Calculated properties

Within DFT-HSE06, ordered Mg0.6Zn0.4O [#71] is found to have a calculated smallest direct gap of 4.841 eV.
ordered Ge0.125Si0.875 [#115] ((001) biaxial strain, ε = +1.5%) was studied in PBEsol0, where its calculated E_g equals 1.47 eV.
AgCuIn2S2Te2 [C2] was studied in MACE-MPA-0 (machine-learned potential), where its volume equals 28.1 Å3/atom.
Within DFT-PBEsol, Ba2OTe [#129] (remark: without LO-TO splitting) is found to have a maximum zone-center phonon frequency (no LO-TO splitting) of 379 cm-1.
Within WC, ordered Ta1.5Nb1.5Ir [#155] is found to have a density of states N(E) averaged over approximately E_F ± 0.2 eV of 0.565 states/eV per atom.
Within DFT-r2SCAN, NiCo2In3 [#123] (remark: doubtful) is found to have a single-crystal elastic constant C44 of 76.93 GPa, a polycrystalline Poisson's ratio ν (Hill average) of 0.303, a polycrystalline longitudinal sound velocity of 4.675 km/s, a transverse wave speed c_T in a polycrystalline solid of 2.487 km/s and a Θ_D (elastic) of 334.8 K.
ScIrGa2 [#63] (P = 6 GPa) was studied in HISS, where its density of states N(E) averaged over approximately E_F ± 0.2 eV equals 0.428 states/eV per atom.
ZrAu2Ga [#225] was studied in DFT-HSE06, where its bulk elastic modulus equals 141 GPa.